First-principles data

## α-cristobalite SiO2(101) with 4.9 single silanols per nm², reaction O-H* + AlMe2Cl → O-AlMeCl* + CH4 (first ligand exchange), 1.63 nm² cell
transition-state theory on r2SCAN+rVV10 results
remark: this method missed its lab check on barriers
log10 k (s⁻¹) for barrier crossing from the adsorbed state, 100 °C: 5.7
log10 k (s⁻¹) for barrier crossing from the adsorbed state, 200 °C: 7.4
log10 k (s⁻¹) for barrier crossing from the adsorbed state, 300 °C: 8.4
log10 k (s⁻¹) for barrier crossing from the adsorbed state, 400 °C: 9.2

## otherwise H-covered Si(001)-2×1, calculated in a cell of four dimers, reaction Cl* + H* → HCl(g) (recombinative desorption) at neighbouring atoms of two dimers in one row (Si-Cl and Si-H), 1.18 nm² slab cell
transition-state theory on HSE06-D3(BJ)//r2SCAN+rVV10 with a CCSD(T) cluster correction results
remark: r2SCAN+rVV10 missed its lab check on barriers; a lower path may exist; the saddle may be that of another motion
base-10 logarithm of the barrier-crossing rate constant in s⁻¹ at 400 °C: -9.3
base-10 logarithm of the barrier-crossing rate constant in s⁻¹ at 600 °C: -3.8
base-10 logarithm of the barrier-crossing rate constant in s⁻¹ at 800 °C: -0.3
base-10 logarithm of the barrier-crossing rate constant in s⁻¹ at 1000 °C: 2.1

## (001)-(2×1) surface of Si0.5Ge0.5 strained to silicon (−2.0%), hydrogen-terminated away from the reaction site, reaction SiHCl3(g) → SiHCl2* + Cl* (dissociative adsorption; SiHCl2 goes to the Ge atom and Cl to the Si atom) at the two atoms of one dimer (bare Si and bare Ge), 2.36 nm² slab cell
transition-state theory on HSE06-D3(BJ)//r2SCAN+rVV10 results
remark: r2SCAN+rVV10 missed its lab check on barriers; a barrierless path may exist; one random arrangement of the alloy
log10 k (s⁻¹) for barrier crossing from the adsorbed state, 800 °C: 10.2
log10 k (s⁻¹) for barrier crossing from the adsorbed state, 1000 °C: 10.4

## amorphous Si3N4 functionalized with NH2 (4.3/nm²) and NH (4.3/nm²), etch step (*N)3SiF + HF(g) + NH3(g) → (*N)2SiF2 + *NH + NH3(g) (HF breaking the Si-N back bond, with NH3 as the proton's relay), Si center, neighbors before reaction F (1.60 Å), N (1.73 Å), N (1.76 Å) and N (1.78 Å), scission of the 1.73 Å bond, 1.16 nm² cell
transition-state theory on r2SCAN+rVV10 results
remark: this method missed its lab check on barriers; a higher saddle may lie on the way; its edge-sharing tetrahedra may be unusually reactive; one patch of a glass that a learned potential made; one site of one small amorphous model; other bonds change too; the surface is metastable, as it has a lower form
log₁₀ of the surface reaction rate constant k (s⁻¹) from the adsorbed state at 25 °C: -9.9
log₁₀ of the surface reaction rate constant k (s⁻¹) from the adsorbed state at 250 °C: -0.4
log₁₀ of the surface reaction rate constant k (s⁻¹) from the adsorbed state at 600 °C: 4.6